Computed values

| crystal | method | remark | result |
|---|---|---|---|
| isolated Y adatom on Ir(100) | transition-state theory on PBEsol with r2SCAN+rVV10's prefactor | the same calculation in r2SCAN+rVV10 missed its lab check on barriers | rate per path of hopping in the easiest direction (25 °C) 2.0 s⁻¹; rate per path of hopping in the easiest direction (100 °C) 540 s⁻¹; rate per path of hopping in the easiest direction (250 °C) 310000 s⁻¹; rate per path of hopping in the easiest direction (400 °C) 1.1e+07 s⁻¹ |
| Al monomer on bare GaAs(110) | transition-state theory on HSE06//r2SCAN+rVV10 with r2SCAN+rVV10's prefactor | the same calculation in r2SCAN+rVV10 missed its lab check on barriers | rate per path of hopping in the easiest direction (25 °C) 7.3e+08 s⁻¹; rate per path of hopping in the easiest direction (100 °C) 4e+09 s⁻¹; rate per path of hopping in the easiest direction (250 °C) 2.7e+10 s⁻¹; rate per path of hopping in the easiest direction (400 °C) 8e+10 s⁻¹ |
| isolated Ni adatom on Fe(100) | transition-state theory on r2SCAN+rVV10 with RPBE's prefactor | this method missed its lab check on barriers | rate per path of hopping in the easiest direction (25 °C) 1.4e-05 s⁻¹; rate per path of hopping in the easiest direction (100 °C) 0.044 s⁻¹; rate per path of hopping in the easiest direction (250 °C) 410 s⁻¹; rate per path of hopping in the easiest direction (400 °C) 64000 s⁻¹ |
| isolated Au adatom on Cl-passivated Si(111) with one Cl per top-layer Si atom | transition-state theory on HSE06//r2SCAN+rVV10 with r2SCAN+rVV10's prefactor | the same calculation in r2SCAN+rVV10 missed its lab check on barriers; the adatom is metastable, as it's lower once it enters or rearranges the surface; may depend on the cell and k-mesh; only a scale, as the barrier is under 3 kT | rate per path of hopping in the easiest direction (250 °C) 4.8e+10 s⁻¹; rate per path of hopping in the easiest direction (400 °C) 9e+10 s⁻¹ |
| isolated Mg adatom on Rh(111) | transition-state theory on r2SCAN+rVV10 with PBEsol's prefactor | this method missed its lab check on barriers; the slab's magnetism may be an artefact | rate per path of hopping in the easiest direction (25 °C) 9.3e+10 s⁻¹ |
| V adatom on Pd(111) | transition-state theory on r2SCAN+rVV10 with PBEsol's prefactor | this method missed its lab check on barriers; functionals disagree on its spin; the slab's magnetism may be an artefact; only a scale, as the barrier is under 3 kT | rate per path of hopping in the easiest direction (250 °C) 3.3e+11 s⁻¹; rate per path of hopping in the easiest direction (400 °C) 6.1e+11 s⁻¹ |
| isolated Au_ad on Ta(110) (biaxial tension, ε = 1.5%) | transition-state theory on RPBE with r2SCAN+rVV10's prefactor | not checked against measurements | rate per path of hopping in the easiest direction (25 °C) 1.5e+06 s⁻¹; rate per path of hopping in the easiest direction (100 °C) 2.1e+07 s⁻¹; rate per path of hopping in the easiest direction (250 °C) 4.2e+08 s⁻¹; rate per path of hopping in the easiest direction (400 °C) 2.2e+09 s⁻¹ |
| isolated Pd adatom on Zr(0001) | transition-state theory on r2SCAN+rVV10 with PBEsol's prefactor | this method missed its lab check on barriers; the slab's magnetism may be an artefact | rate per path of hopping in the easiest direction (25 °C) 8.3e+07 s⁻¹; rate per path of hopping in the easiest direction (100 °C) 6.7e+08 s⁻¹; rate per path of hopping in the easiest direction (250 °C) 7.2e+09 s⁻¹; rate per path of hopping in the easiest direction (400 °C) 2.7e+10 s⁻¹ |
| a single Au adatom on bare monoclinic ZrO2(-111) | transition-state theory on rev-vdW-DF2 with r2SCAN+rVV10's prefactor | the same calculation in r2SCAN+rVV10 missed its lab check on barriers | rate per path of hopping in the easiest direction (25 °C) 1.5e+07 s⁻¹; rate per path of hopping in the easiest direction (100 °C) 1.6e+08 s⁻¹; rate per path of hopping in the easiest direction (250 °C) 2.4e+09 s⁻¹; rate per path of hopping in the easiest direction (400 °C) 1.1e+10 s⁻¹ |
| isolated Bi adatom on Mg(0001) | transition-state theory on RPBE with r2SCAN+rVV10's prefactor | the same calculation in r2SCAN+rVV10 missed its lab check on barriers; only a scale, as the barrier is under 3 kT | rate per path of hopping in the easiest direction (100 °C) 1e+11 s⁻¹; rate per path of hopping in the easiest direction (250 °C) 2.1e+11 s⁻¹; rate per path of hopping in the easiest direction (400 °C) 3.1e+11 s⁻¹ |
| isolated Co adatom on Au(100) | transition-state theory on PBEsol with r2SCAN+rVV10's prefactor | the same calculation in r2SCAN+rVV10 missed its lab check on barriers | rate per path of hopping in the easiest direction (25 °C) 3.2e-07 s⁻¹; rate per path of hopping in the easiest direction (100 °C) 0.0022 s⁻¹; rate per path of hopping in the easiest direction (250 °C) 55 s⁻¹; rate per path of hopping in the easiest direction (400 °C) 15000 s⁻¹ |
| isolated Au_ad on Co(0001) (biaxial tension, ε = 3%) | transition-state theory on RPBE | not checked against measurements; only a scale, as the barrier is under 3 kT | rate per path of hopping in the easiest direction (100 °C) 7.4e+10 s⁻¹; rate per path of hopping in the easiest direction (250 °C) 1.6e+11 s⁻¹; rate per path of hopping in the easiest direction (400 °C) 2.4e+11 s⁻¹ |
| isolated Fe adatom on Ti(0001) | transition-state theory on r2SCAN+rVV10 with PBEsol's prefactor | this method missed its lab check on barriers; functionals disagree on its spin; only a scale, as the barrier is under 3 kT | rate per path of hopping in the easiest direction (100 °C) 1.4e+11 s⁻¹; rate per path of hopping in the easiest direction (250 °C) 3.2e+11 s⁻¹; rate per path of hopping in the easiest direction (400 °C) 5.1e+11 s⁻¹ |
| isolated Mo adatom on 2 ML of pseudomorphic Mo on Ru(0001) | transition-state theory on r2SCAN+rVV10 | not checked against measurements; the search for paths was incomplete; a lower route may have been missed; the adatom is partly embedded, or the surface buckles under it; probably depends on the cell's size; the added element's arrangement is assumed; the prefactor is assumed, and may be tenfold off | rate per path of hopping in the easiest direction (25 °C) 330000 s⁻¹; rate per path of hopping in the easiest direction (100 °C) 1.2e+07 s⁻¹; rate per path of hopping in the easiest direction (250 °C) 7.9e+08 s⁻¹; rate per path of hopping in the easiest direction (400 °C) 8.5e+09 s⁻¹ |
| single W adatom on the Cu(111) surface whose outermost layer is one-quarter Pb | transition-state theory on r2SCAN+rVV10 | not checked against measurements; the adatom is metastable, as it's lower once it enters or rearranges the surface; functionals disagree on its spin; the added element's arrangement is assumed | rate per path of hopping in the easiest direction (25 °C) 0.64 s⁻¹; rate per path of hopping in the easiest direction (100 °C) 220 s⁻¹; rate per path of hopping in the easiest direction (250 °C) 170000 s⁻¹; rate per path of hopping in the easiest direction (400 °C) 6.7e+06 s⁻¹ |
| Ag/Pt(111) (single adatom, 1.5% biaxial compression) | transition-state theory on RPBE with r2SCAN+rVV10's prefactor | not checked against measurements | rate per path of hopping in the easiest direction (25 °C) 4.5e+10 s⁻¹ |
| a single Pt adatom on monolayer 1T-HfS2 | transition-state theory on HSE06//r2SCAN+rVV10 with r2SCAN+rVV10's prefactor | the same calculation in r2SCAN+rVV10 missed its lab check on barriers | rate per path of hopping in the easiest direction (25 °C) 30 s⁻¹; rate per path of hopping in the easiest direction (100 °C) 4600 s⁻¹; rate per path of hopping in the easiest direction (250 °C) 1.4e+06 s⁻¹; rate per path of hopping in the easiest direction (400 °C) 3.3e+07 s⁻¹ |
| homoepitaxial Mo adatom on Mo(100) | transition-state theory on r2SCAN+rVV10 with PBEsol's prefactor | this method missed its lab check on barriers; the search for paths was incomplete; a lower route may have been missed; the slab's magnetism may be an artefact | rate per path of hopping in the easiest direction (25 °C) 1.2e-19 s⁻¹; rate per path of hopping in the easiest direction (100 °C) 2.5e-13 s⁻¹; rate per path of hopping in the easiest direction (250 °C) 3.9e-06 s⁻¹; rate per path of hopping in the easiest direction (400 °C) 0.038 s⁻¹ |
| Nb monomer on bare TiC(100) | transition-state theory on r2SCAN+rVV10 | this method missed its lab check on barriers | rate per path of hopping in the easiest direction (25 °C) 0.19 s⁻¹; rate per path of hopping in the easiest direction (100 °C) 110 s⁻¹; rate per path of hopping in the easiest direction (250 °C) 170000 s⁻¹; rate per path of hopping in the easiest direction (400 °C) 1e+07 s⁻¹ |
| Nb monomer on bare RuAl(110) | transition-state theory on rev-vdW-DF2 | the same calculation in r2SCAN+rVV10 missed its lab check on barriers | rate per path of hopping in the easiest direction (25 °C) 3.5e-13 s⁻¹; rate per path of hopping in the easiest direction (100 °C) 3.7e-08 s⁻¹; rate per path of hopping in the easiest direction (250 °C) 0.020 s⁻¹; rate per path of hopping in the easiest direction (400 °C) 31 s⁻¹ |
| a single Mn adatom on monolayer WS2 | transition-state theory on rev-vdW-DF2 with r2SCAN+rVV10's prefactor | the same calculation in r2SCAN+rVV10 missed its lab check on barriers; assumes that the spin changes freely along the path; functionals disagree on its spin | rate per path of hopping in the easiest direction (25 °C) 4.7e+07 s⁻¹; rate per path of hopping in the easiest direction (100 °C) 4.4e+08 s⁻¹; rate per path of hopping in the easiest direction (250 °C) 5.6e+09 s⁻¹; rate per path of hopping in the easiest direction (400 °C) 2.3e+10 s⁻¹ |
| isolated H adatom on Ag(110) | transition-state theory on r2SCAN+rVV10 | this method missed its lab check on barriers | rate per path of hopping in the easiest direction (25 °C) 1e+11 s⁻¹; rate per path of hopping in the easiest direction (100 °C) 2.7e+11 s⁻¹ |
| single Au adatom on bare rutile TiO2(110) | transition-state theory on rev-vdW-DF2 with r2SCAN+rVV10's prefactor | the same calculation in r2SCAN+rVV10 missed its lab check on barriers; depends on the slab's thickness | rate per path of hopping in the easiest direction (25 °C) 1.2e+09 s⁻¹; rate per path of hopping in the easiest direction (100 °C) 5.3e+09 s⁻¹; rate per path of hopping in the easiest direction (250 °C) 2.9e+10 s⁻¹; rate per path of hopping in the easiest direction (400 °C) 7.4e+10 s⁻¹ |
| isolated Ti adatom on Nb(110) | transition-state theory on RPBE with r2SCAN+rVV10's prefactor | the same calculation in r2SCAN+rVV10 missed its lab check on barriers; functionals disagree on its spin; only a scale, as the barrier is under 3 kT | rate per path of hopping in the easiest direction (400 °C) 1e+11 s⁻¹ |
| isolated Bi adatom on Al(111) | transition-state theory on PBEsol with r2SCAN+rVV10's prefactor | the same calculation in r2SCAN+rVV10 missed its lab check on barriers | rate per path of hopping in the easiest direction (25 °C) 2.5e+09 s⁻¹; rate per path of hopping in the easiest direction (100 °C) 8.9e+09 s⁻¹; rate per path of hopping in the easiest direction (250 °C) 3.8e+10 s⁻¹ |
| a single Al adatom on monolayer WSe2 under 3% of biaxial tension | transition-state theory on HSE06//r2SCAN+rVV10 with r2SCAN+rVV10's prefactor | the same calculation in r2SCAN+rVV10 missed its lab check on barriers; the program warned about an electronic state; may depend on the cell and k-mesh | rate per path of hopping in the easiest direction (25 °C) 1.3e+07 s⁻¹; rate per path of hopping in the easiest direction (100 °C) 1.7e+08 s⁻¹; rate per path of hopping in the easiest direction (250 °C) 3.3e+09 s⁻¹; rate per path of hopping in the easiest direction (400 °C) 1.7e+10 s⁻¹ |
| a single Ni adatom on monolayer 1T-SnS2 | transition-state theory on rev-vdW-DF2 with r2SCAN+rVV10's prefactor | the same calculation in r2SCAN+rVV10 missed its lab check on barriers | rate per path of hopping in the easiest direction (25 °C) 9.2e-12 s⁻¹; rate per path of hopping in the easiest direction (100 °C) 6.3e-07 s⁻¹; rate per path of hopping in the easiest direction (250 °C) 0.21 s⁻¹; rate per path of hopping in the easiest direction (400 °C) 240 s⁻¹ |
| isolated Au adatom on monolayer-H-covered diamond(111), one H bonded to each top C atom | transition-state theory on rev-vdW-DF2 | the same calculation in r2SCAN+rVV10 missed its lab check on barriers; a barrier under about 0.01 eV isn't resolved; the prefactor is assumed, and may be tenfold off; only a scale, as the barrier is under 3 kT | rate per path of hopping in the easiest direction (25 °C) 4.7e+12 s⁻¹; rate per path of hopping in the easiest direction (100 °C) 6.3e+12 s⁻¹; rate per path of hopping in the easiest direction (250 °C) 9.3e+12 s⁻¹; rate per path of hopping in the easiest direction (400 °C) 1.2e+13 s⁻¹ |
| single Mn adatom on monolayer MoTe2 | transition-state theory on HSE06//r2SCAN+rVV10 with r2SCAN+rVV10's prefactor | the same calculation in r2SCAN+rVV10 missed its lab check on barriers; assumes that the spin changes freely along the path | rate per path of hopping in the easiest direction (25 °C) 6.7e+07 s⁻¹; rate per path of hopping in the easiest direction (100 °C) 6.2e+08 s⁻¹; rate per path of hopping in the easiest direction (250 °C) 7.9e+09 s⁻¹; rate per path of hopping in the easiest direction (400 °C) 3.3e+10 s⁻¹ |
| isolated Cu_ad on Ni(111) (biaxial tension, ε = 1.5%) | transition-state theory on r2SCAN+rVV10 with RPBE's prefactor | not checked against measurements; only a scale, as the barrier is under 3 kT | rate per path of hopping in the easiest direction (100 °C) 9.8e+10 s⁻¹; rate per path of hopping in the easiest direction (250 °C) 2.2e+11 s⁻¹; rate per path of hopping in the easiest direction (400 °C) 3.5e+11 s⁻¹ |
| Fe monomer on bare GaN(10-10) | transition-state theory on r2SCAN+rVV10 | this method missed its lab check on barriers; a lower site may have been missed; the adatom is metastable, as it's lower once it enters or rearranges the surface | rate per path of hopping in the easiest direction (25 °C) 260000 s⁻¹; rate per path of hopping in the easiest direction (100 °C) 6.6e+06 s⁻¹; rate per path of hopping in the easiest direction (250 °C) 2.7e+08 s⁻¹; rate per path of hopping in the easiest direction (400 °C) 2.1e+09 s⁻¹ |
| Ge monomer on bare NiAl(110) | transition-state theory on rev-vdW-DF2 with r2SCAN+rVV10's prefactor | the same calculation in r2SCAN+rVV10 missed its lab check on barriers | rate per path of hopping in the easiest direction (25 °C) 6.5e+06 s⁻¹; rate per path of hopping in the easiest direction (100 °C) 9.3e+07 s⁻¹; rate per path of hopping in the easiest direction (250 °C) 1.9e+09 s⁻¹; rate per path of hopping in the easiest direction (400 °C) 1e+10 s⁻¹ |